Calculated properties

With LDA on r²SCAN+rVV10 geometries, we obtain for a Pbcn HfO₂ (011) slab in vacuum (8 cation layers) (top and bottom surfaces each with 3 H₂O added per 38 Å², Miller indices of the 4.9 × 5.7 × 5.2 Å cell) (remark: not checked against measurements) an energy measured from the monoclinic (P21/c) bulk and a reservoir of free H₂O at 0 K of 38.6 meV per cation and an energy of the uncleaved crystal above the bulk monoclinic phase (space group P21/c) of 184.9 meV per cation.
With G0W0@ωB97X-D3(BJ)//ωB97X-D3(BJ), we obtain for gaseous BCl2(OtBu) (name: (tert-butoxy)dichloroborane) (remark: not checked against measurements) a BE of occupied level 15 (levels counted from the highest, degeneracies grouped) of 20.2 eV, a BE of occupied level 16 (levels counted from the highest, degeneracies grouped) of 23.0 eV, a BE of occupied level 17 (levels counted from the highest, degeneracies grouped) of 25.4 eV, a BE of occupied level 18 (levels counted from the highest, degeneracies grouped) of 25.5 eV, a BE of occupied level 19 (levels counted from the highest, degeneracies grouped) of 26.1 eV and a BE of occupied level 20 (levels counted from the highest, degeneracies grouped) of 32.3 eV.
Calculations on an O atom (bonded to 3 In and 1 Ga; 2.31 Å from the defect) at interstitial H (charge +1; as a hydroxyl; nearest metals Ga at 2.4 Å, In at 2.5 Å, In at 2.8 Å, In at 2.9 Å and In at 3.0 Å) in amorphous In-Ga-Zn oxide (In:Ga:Zn = 3:2:1) with r²SCAN (remark: such values missed their lab check; a learned potential made the glass) yield a ¹⁷O QCC (C_Q) of 4.18 MHz and a quadrupolar asymmetry of 0.33.
With DD-PBE0 on HSE06 geometries, we obtain for the (N_O–Ga_Sn) defect complex in rutile SnO₂ (space group P4₂/mnm, No. 136) (charge -1, spin 1/2, about C2v symmetry, nucleus: Sn with 6 O at 2.04 to 2.07 Å, 4.76 Å from the atom with the most spin) (remark: the isotropic part lacks core polarization) an a_iso(¹¹⁹Sn) of 27.9 MHz and an anisotropic part (A∥ − a)/2 of the ¹¹⁹Sn hyperfine interaction of 0.72 MHz.
Calculations on the reaction Ti-O + H2 → Ti-H + H-O of one molecule with one Ti-O bond in non-crystalline SrTiO₃ (at one 1.84 Å bond picked for a low product, with the attacked Ti bonded to 5 O, and the leaving O to 1 Ti and 4 Sr at angles of 89°, 95°, 105° and 159° to the bond) with PBE0-D3(BJ) on r²SCAN+rVV10 geometries (remark: a learned potential made the glass; reducing the cations instead may be far more favourable; the attacked bond doesn't fully break) yield a calculated band gap Eg at Γ for the transition structure of 5.55 eV and a calculated zone-centre energy gap of the cell at the product geometry of 5.33 eV.
Calculations on the reaction chd* → cyclo[CH2CHCHCHCHCH]* + H* on Ru(0001) precovered with 1.3 dmbd per nm² (1.59 nm² cell, chd: 1,3-cyclohexadiene, dmbd: 2,3-dimethylbutadiene) with harmonic transition-state theory on optB88-vdW//rev-vdW-DF2 (remark: the same calculation in rev-vdW-DF2 missed its lab check on clean surfaces' barriers; any barrier to entering the layer is left out; may be too fast, as any rise to the separated fragments isn't counted) yield a log10 γ (reaction probability per gas-phase collision with the surface, no blocking by the layer, 300 °C) of 0.0.
With RPBE-D3//r²SCAN+rVV10, we obtain for H2 adsorbed on bare In0.5Ga0.5As(110) (coverage 0.69 per nm², intact) (remark: the same calculation in r2SCAN+rVV10 missed its lab check; the alloy is an ordered stand-in) a binding energy to the surface (negative if bound) of -0.07 eV.
Calculations on an O atom (bonded to 1 Ga and 3 Zn; 3.22 Å from the defect) at interstitial H (charge -1; as a hydroxyl; nearest metals Zn at 2.3 Å, Zn at 2.5 Å, Zn at 2.8 Å, Zn at 3.0 Å and Zn at 3.4 Å) in amorphous Ga-Zn oxide (Ga:Zn = 1:5) with r²SCAN (remark: such values missed their lab check; a learned potential made the glass; metals trap two of the electrons, and in HSE06 such forms are almost never as stable as charge +1; includes a lasting rearrangement of the glass) yield a ¹⁷O QCC (C_Q) of 1.31 MHz and a quadrupolar asymmetry of 0.43.
Calculations on the band of the antisymmetric C-H stretch of CH3 bonded to C (4 modes per cell) at the reacting site after the step O-H* + Hf(MeCp)2Me(OMe) → O-Hf(MeCp)2Me* + MeOH on α-cristobalite SiO₂(101) with a single-silanol density of 4.9 nm⁻² (cell area 1.6 nm²) with r²SCAN+rVV10 (remark: such values missed their lab check in r2SCAN+rVV10; the product may have lower forms) yield a position of the band's lowest-lying mode in the harmonic approximation of 3073 cm^-1 and a highest harmonic normal-mode frequency within the band of 3125 cm^-1.
Calculations on a Cr_Ga center in zinc-blende GaAs (space group F-43m, No. 216) (charge 0, spin 3/2, about C3v symmetry, nucleus: As with 4 Ga at 2.45 Å, 6.25 Å from the atom with the most spin, mean of 3 alike) with DD-PBE0 on HSE06 geometries (remark: the isotropic part lacks core polarization) yield an A_iso(⁷⁵As) of 8.74 MHz and an axial hyperfine interaction parameter b for ⁷⁵As (where A∥ = a + 2b) of -0.14 MHz.
Calculations on an O atom (bonded to 2 In and 2 Zn; to 2 In and 1 Zn without the defect; 3.02 Å from the defect) at interstitial H (charge -1; as a hydroxyl; nearest metals Zn at 2.5 Å, Zn at 2.5 Å, In at 2.7 Å, Ga at 2.7 Å and Zn at 3.2 Å) in amorphous In-Ga-Zn oxide (In:Ga:Zn = 2:1:3) with HSE06 on r²SCAN geometries (remark: such values missed their lab check; a learned potential made the glass; it may ionize in a larger cell; metals trap two of the electrons, and in HSE06 such forms are almost never as stable as charge +1) yield a ¹⁷O QCC (C_Q) of 3.20 MHz.
Calculations on the (Hᵢ–Hᵢ) defect complex in zinc-blende GaP (space group F-43m, No. 216) (charge 0, D2d symmetry, local vibrational mode: the 2nd highest of 3, mainly a rattling of the whole H2 molecule, 2-fold degenerate) with HSE06 at r²SCAN's lattice yield a harmonic mode frequency ω (64-site supercell, Brillouin zone sampled at one point) of 827 cm^-1.
With PBEsol at r²SCAN's lattice, we obtain for F on O's site next to N on O's site in cubic Sc2O3 (space group Ia-3) (charge -1, C1 symmetry, local vibrational mode: the only one, mainly a stretch of Sc-N) (remark: its lab check passed, but had no case like this; may lie within the host's longitudinal optical band) a harmonic wavenumber of 710 cm^-1.
With r²SCAN+rVV10//rev-vdW-DF2, we obtain for Ir(CH₂CHCH₂)(CO)₃* + O* → Ir(CH₂CCH₂)(CO)₃* + OH* on Ir(111) (7.4 O/nm² precoverage) (surface cell area 1.61 nm²) (remark: the same calculation in rev-vdW-DF2 missed its lab check on clean surfaces' barriers; the barrier may be far too high, as the path may not begin at the reactant's lowest pose; the clean surface was searched harder than the layer; the clean surface's cell may differ in width) a TS energy shift, covered minus clean surface, gas-referenced of 2.10 eV.
With r²SCAN+rVV10, we obtain for one Ar atom in non-crystalline GeO₂ (most stable site in a single supercell, center 2.97 Å from the nearest unperturbed host atom, shortest guest–host distance d(Ar–O) = 3.08 Å, static) (remark: a learned potential made the glass) a Bader atomic charge Q(Ar) of 0.00 e, a greatest distance moved by any atom of the glass of 0.11 angstrom and a strain energy stored in the glass of 0.01 eV.
Calculations on one impact of a neutral 35 eV Ar atom on bare a-Al₂O₃ (normal incidence, impact line 0.79 Å from an O atom 0.6 Å below the top and 0.88 Å from an Al atom 1.2 Å below the top, slab at 0 K) with r²SCAN molecular dynamics (remark: one trajectory, not a mean; a learned potential made the glass) yield a largest depth attained by Ar along the inward normal from the uppermost host atom (negative above it) of 0.26 angstrom, a projectile–Al distance of closest approach of 1.54 angstrom, a projectile–O distance of closest approach of 1.63 angstrom, a maximum Al recoil energy in the slab of 10.53 eV and a maximum O recoil energy in the slab of 7.85 eV.
Calculations on a surface Ti atom (bonded to H and 8 Si, and to C of the adsorbate; level with the adsorbate-free surface's top heavy atom) beside intact adsorbed Ta(NtBu)(NEt2)3 on TiSi₂(001) (Strukturbericht C54, clean surface) (coverage = 0.64/nm2) with RPBE ΔSCF on r²SCAN+rVV10 geometries (remark: its lab check passed, but had no case like this; the thin slab distorts; the surface is metastable, as it has a lower form; partly dissociated, with a bond stretched by over 18%; at best metastable, as a reacted form is lower; a bond of the surface opens) yield a XPS chemical shift of Ti 2p3/2 from the substrate component of 0.35 eV.
Calculations on a shorted Hf₀.₅Zr₀.₅O₂ FeCAP (Pca21 phase, (001) orientation) with RuAl(110) on both sides (8 cation layers, ordered alloy, CsCl-structure RuAl lattice-matched to the film, abrupt monodomain, P measured from cubic fluorite, top interface with an extra 1/2 N per outermost cation, polarization directed away from the top interface) with PBEsol on r²SCAN+rVV10 geometries (remark: not checked against measurements; includes any change in the interface's reconstruction) yield an uncorrected E_form relative to the stoichiometric interface, with the nitrogen chemical potential set by N₂ at 0 K of -0.83 eV per N added.
With HSE06 (relaxed in HSE06) + transition-state theory with r²SCAN prefactors, we obtain for amorphous indium zinc oxide (In:Zn = 1:2 in atomic ratio) with interstitial hydrogen (156-atom model no. 7) (remark: a learned potential made the glass; the activation energy is too high, to judge by measurements; corrected for the glass's own relaxation) a log₁₀ Dq (cm² s⁻¹), q = +1, at 100 °C of -15.5, a log₁₀ Dq (cm² s⁻¹), q = +1, at 200 °C of -12.5, a log₁₀ Dq (cm² s⁻¹), q = +1, at 300 °C of -10.6 and a log₁₀ Dq (cm² s⁻¹), q = +1, at 400 °C of -9.2.
Calculations on Al(CH₃)₃(ads) → Al(CH₃)₂(ads) + CH₃(ads) on Co(0001) with RPBE//rev-vdW-DF2 (remark: it probably has a faster way to split; an earlier saddle may be higher; a reactant or product has no intact minimum; further bonds break past the saddle) yield an ETS relative to the gas-phase reactant of 0.09 eV.
Calculations on a Zn atom (bonded to 4 O; 3.53 Å from the defect) at an O vacancy holding one H (charge +1; as H on metal; the missing O was bonded to 1 Ga and 2 Zn; nearest metals Ga at 1.8 Å, Zn at 1.9 Å, Zn at 2.6 Å, Zn at 3.4 Å and Ga at 3.4 Å) in amorphous gallium zinc oxide with an atomic Ga:Zn ratio of 1:2 with r²SCAN (remark: not checked against measurements; a learned potential made the glass; without the cell's charged background, about 0.2 eV higher per unit of positive charge; with the core hole its sign may differ) yield an initial-state Zn 1s binding energy relative to the average for zinc in the defect-free film of 0.08 eV and a Zn 1s BE shift (initial state only, same atom, defective minus pristine) of 0.06 eV.
With HSE06 + transition-state theory with r²SCAN prefactors, we obtain for amorphous indium magnesium oxide (In:Mg = 5:1 in atomic ratio) with interstitial hydrogen (145-atom model no. 4) (remark: a learned potential made the glass; the activation energy is too high, to judge by measurements on In-Ga-Zn oxides) a log₁₀ Dq (cm² s⁻¹), q = +1, at 100 °C of -14.0, a log₁₀ Dq (cm² s⁻¹), q = +1, at 200 °C of -11.4, a log₁₀ Dq (cm² s⁻¹), q = +1, at 300 °C of -9.7 and a log₁₀ Dq (cm² s⁻¹), q = +1, at 400 °C of -8.5.
With r²SCAN+rVV10, we obtain for perovskite BaZrO₃ with 1 Al and 1 Ta both substituting for Zr per 8 formula units (lowest arrangement found, stress-free, space group Pm-3m, pseudocubic axes a ≤ b ≤ c) (remark: not checked against measurements) an a-axis lattice constant of 4.144 angstrom, a cell parameter along the b axis of 4.144 angstrom, a c-axis length of 4.144 angstrom, a V/f.u. of 71.17 Å3 and an average bond angle at the anions bridging octahedra of 180.0 degrees.
With r²SCAN, we obtain for a Ga atom (bonded to 4 O and 1 H; to 4 O without the defect; 1.83 Å from the defect) at an O vacancy with one H 2.6 Å away (charge -1; as H on metal; the missing O was bonded to 1 Ga and 3 Zn; the metals nearest to the vacant site are Ga at 1.5 Å, Zn at 1.7 Å, Zn at 1.8 Å, Zn at 3.0 Å and Ga at 3.3 Å) in non-crystalline In–Ga–Zn oxide with [In]:[Ga]:[Zn] = 1:3:2 (remark: not checked against measurements; a learned potential made the glass; metals trap two of the electrons, and in HSE06 such forms are almost never as stable as charge +1; without the cell's charged background, about 0.2 eV higher per unit of positive charge; with the core hole its sign may differ) an initial-state Ga 1s binding energy relative to the average for gallium in the defect-free film of -0.22 eV and a Ga 1s BE shift (initial state only, same atom, defective minus pristine) of -0.23 eV.
Calculations on the reaction C2H5* + H* → C2H6(g) (recombinative desorption) at two neighbouring top atoms (Al-C2H5 and Al-H) on H-passivated AlN(0001), except at the reaction site (three out of four top-layer atoms carry H, 1.00 nm² simulation cell) with HSE06-D3(BJ)//r²SCAN+rVV10 (remark: r2SCAN+rVV10 missed its lab check on barriers; the saddle covers only part of the step) yield an Ea of 2.81 eV and an overall energy barrier including desorption (largest rise from any state to a later one) of 2.96 eV.
Calculations on the (P_Si–Mg_Si) defect complex in beta-Si₃N₄ (charge 0, spin 1/2, about C1 symmetry, nucleus: N with 3 Si at 1.73 to 1.75 Å, 2.75 Å from the atom with the most spin) with HSE06 yield an a_iso(¹⁴N) of 2.78 MHz, a dipolar hyperfine coupling T of ¹⁴N (A∥ = A_iso + 2T) of 1.71 MHz, a ¹⁴N quadrupole coupling constant e²qQ/h of -2.32 MHz, a η_EFG of 0.13, a Voronoi atomic spin population ρ of 0.027 electrons and a Ns↑ − Ns↓ in the atom's PAW sphere of 0.001 electrons.
With LAK ΔSCF on r²SCAN geometries, we obtain for the O atom (of those within 4 Å) whose 1s level changes most at an O vacancy (charge +2) in amorphous indium zinc oxide with an atomic In:Zn ratio of 5:1 (remark: not checked against measurements; a learned potential made the glass; some sites aren't minima in HSE06; some sites include a lasting rearrangement of the glass) a 1σ spread of the O 1s core-level binding-energy shift over 34 sites of 0.38 eV.
Calculations on outward migration of oxygen at Pt(111) (10.6 at./nm² of adsorbed O (5 per simulation cell), weakest-bound atom migrating from the deeper (2.15–4.3 Å) to the shallower (≤ 2.15 Å) subsurface region, most stable site in each, others as surface spectators) with rev-vdW-DF2 (remark: not checked against measurements; the layer reconstructs the surface, and other reconstructions may be lower; a whole plane shifted sideways, so it may depend on the slab's size; metastable, as a structure with a displaced host atom lies lower; the saddle leads to a state with a displaced host atom; not the effective barrier, as the route passes a lower minimum that would trap the atom) yield an ETS − EIS without zero-point energy of 0.18 eV.
Calculations on wurtzite ZnO with Na on 8.33% of the cation sites and Sc on 8.33% of the cation sites (stress-free, one quasi-random Zn40Na4Sc4O48 cell, uniform polarization reversal through the layered hexagonal structure) with r²SCAN+rVV10 yield a mean anion displacement relative to the cations of 1.131 angstrom and a Z* of an anion averaged over its travel of -2.02 e.
Calculations on a single Ga adatom on Ni(100) with RPBE yield a place-exchange energy with a surface atom of 0.322 eV.
Calculations on the aqueous cleavage of the Si-O bond of Si(OH)3-OSn(OH)3 (a cluster model of a silicate of Sn) by OH⁻ (3 further explicit waters, etchant at 1 mol/L, associative path) with ωB97M-V/SMD//B3LYP-D4 (remark: this method missed its lab check; the metal has fewer neighbors than in many solids, so may react far more easily than its film; the metal may hold too few waters; forms with a further bridge, which can be much lower, were left out) yield a gas-phase electronic contribution to the activation free energy at 25 °C of 76.8 kJ mol⁻¹, an implicit solvation contribution to the free energy barrier at 25 °C of -6.7 kJ mol⁻¹, a ZPE contribution to ΔG‡ at 25 °C of -5.3 kJ mol⁻¹, a ΔH‡_thermal (25 °C, excl. ZPE) of -4.8 kJ mol⁻¹ and an entropic component of the activation free energy (−TΔS, 25 °C) of 12.2 kJ mol⁻¹.
With B3LYP-D4/C-PCM, we obtain for the third transition state in the aqueous cleavage of the Si-O bond of Si(OH)3-OB(OH)2 (a cluster model of borosilicate glass) by HF with H3PO4 (3 further explicit waters, etchant at 1 mol/L, its parts already together, associative path; at this point: H transfer) a length of the Si–O bond to the leaving group of 1.865 angstrom and a magnitude of the imaginary vibrational frequency of 662 cm^-1.